Calculated properties

r²SCAN predicts that A15 Nb3Sn (Pm-3n) (+0.8% uniaxial strain along [001]) has a density of states within about 0.2 eV of the Fermi energy of 1.301 states/eV per atom, a strain energy Es of -0.801 meV per atom and a uniaxial stress σ (positive in tension) of 0.053 GPa.